Formula; Symmetry; System; Functional; Result; expt.
Fe9Ge; C2/m; ferromagnetic; BEEF-vdW; "density of states within about 0.2 eV of the Fermi energy 0.769 states/eV per atom; DOS spin polarization near EF -10.40 %; largest on-site spin moment 2.389 μ_B"; -
RuMn3Cr4; Pmmm; -; DFT (PBEsol); density of states within about 0.2 eV of the Fermi energy 1.590 states/eV per atom; -
Zr2S3; C2/m; [100] axis strained uniaxially by -1.5%; rSCAN; density of states within about 0.2 eV of the Fermi energy 0.456 states/eV per atom; -
Mn4N; Pm-3m; -; r2SCAN+SOC; "density of states within about 0.2 eV of the Fermi energy 0.822 states/eV per atom; largest on-site spin moment 3.435 μ_B; maximum absolute site-resolved orbital moment m_orb 0.004 μ_B"; ordered moment 3.8 μB (for Mn, 1a site)
Ga2Al4IrCe; P4/mmm; at 3 GPa; PBEsol+SOC; density of states within about 0.2 eV of the Fermi energy 1.172 states/eV per atom; -
Nb5TiSi3; R3; -; HSE06 hybrid DFT; density of states within about 0.2 eV of the Fermi energy 0.365 states/eV per atom; -
NiAs-type AlAs; P63/mmc; -1% uniaxial strain along [0001]; TPSS; "density of states within about 0.2 eV of the Fermi energy 0.185 states/eV per atom; Fermi velocity averaged over the Fermi surface 6.801 10⁵ m/s; energy relative to the unstrained structure 0.562 meV atom⁻¹; uniaxial stress (tension positive) -0.894 GPa"; -
V; Im-3m; -; r2SCAN meta-GGA; "density of states within about 0.2 eV of the Fermi energy 1.695 states/eV per atom; Fermi velocity averaged over the Fermi surface 4.110 10⁵ m/s"; -